MACE-MPA-0 (machine-learned potential) gives Pb2OFCl [Cmme] (+0.8% biaxial strain in the (001) plane) a strain-induced change in total energy of 0.546 meV atom⁻¹ and an average in-plane normal stress (+ tensile, − compressive) of 0.481 GPa. PBE gives Cu3In2AlO6 [C2/m] (+3% biaxial strain in the (001) plane) an electron effective mass of 0.49 m₀. PBE gives hexagonal Hf₅FeBi₃ [P6₃/mcm] a net spin moment of 0.00 μ_B/atom. PBE predicts that trigonal Y₂Al₅BN₈ [P3m1] (external pressure of 6 GPa) has a hole effective mass (harmonic mean over directions) of 0.855 m₀. LDA gives tetragonal Ga₂AlPAs₂ [I4̄m2] an electron effective mass of 0.09 m₀. r2SCAN predicts that rhombohedral CaNi₄S₈ [R3̄m] (remark: not the ground state; doubtful: it includes the strain energy of another functional's geometry) has an E_f of -0.64 eV per atom. PBEsol gives rhombohedral Li₂TaNbO₆ [R3] (+0.8% equibiaxial strain in (0001)) a V/N of 10.6 A^3/atom. LDA predicts that rhombohedral ScBiFe₂O₆ [R3] (ferromagnetic configuration) has an E_f of -2.02 eV per atom. LDA (VWN) gives CoCu2 [P-3m1] a net spin moment of 0.48 μ_B/atom. PBEsol predicts that Au2GaBSi2 [P-6m2] has an electronic DOS in a window of about ±0.2 eV centered on the Fermi energy of 0.236 states/eV per atom. SevenNet-l3i5 (machine-learned potential) predicts that rhombohedral CdSb₂TiS₆ [R3] (remark: without LO-TO splitting) has an ω_max(Γ) of 308 cm^-1. PBE predicts that monoclinic Tl₂Y₂S₃O [Pm] (+1% equibiaxial strain in (001)) has a V/N of 25.5 A^3/atom. In the lab, unstrained SiC (alpha, wurtzite, P63mc) shows an electron mass of 0.6 m_e (300 K). GFN1-xTB (tight binding) gives hexagonal SiC [P6₃mc] (+1% (0001) biaxial strain, out-of-plane dimension fixed) an electron effective mass of 0.57 m₀. When unstrained Cu2O (Pn-3m) is measured, the hole mass is 0.58 m_e (cyclotron resonance). PBEsol gives cuprite (Cu₂O) (+2.4% (001) biaxial strain, out-of-plane dimension fixed) a hole effective mass (harmonic mean over directions) of 0.461 m₀, a strain-induced change in total energy of 8.853 meV atom⁻¹ and an average in-plane normal stress (+ tensile, − compressive) of 5.710 GPa. PBEsol gives CsRbSr2I6 [P4/mmm] an E_f of -1.79 eV per atom. PET-OMat-S (machine-learned potential) gives β-FeB (+2% equibiaxial strain in (001)) a strain-induced change in total energy of 8.578 meV atom⁻¹ and an average in-plane normal stress (+ tensile, − compressive) of 8.430 GPa. PBE+U gives orthorhombic NaMnTlO₃ [Fddd] an a-axis lattice constant of 6.708 angstrom, a lattice parameter b of 9.385 angstrom and a lattice constant c of 19.74 angstrom. PET-MAD-S 1.6 (machine-learned potential) gives Heusler LiAg₂Sn an E_f of -0.20 eV per atom. HSE06 gives a free-standing 2D crystal of TiF₃ a net spin moment of 0.25 μ_B/atom. PET-OMat-S (machine-learned potential) gives monoclinic Pd₃NiGe₂Si₂ [Pm] a bulk modulus of 132 GPa. LDA gives tetragonal Pb₄HgS₅ [I4̄m2] a lowest optical phonon frequency at Γ (imaginary shown as negative) of -39.56 cm^-1. PET-MAD-S 1.6 (machine-learned potential) gives ScGaMgO4 [R3m] (+1.5% biaxial strain in the (10-10) plane) a V/N of 11.4 A^3/atom. PBE gives orthorhombic InGa₂PAs₂ [Imm2] an aggregate shear-wave velocity VS of 2.749 km/s and a Debye characteristic temperature from elastic data of 312.6 K. r2SCAN gives a free-standing 2D crystal of ZrSnTe₄ (remark: without LO-TO splitting) an ω_max(Γ) of 195 cm^-1.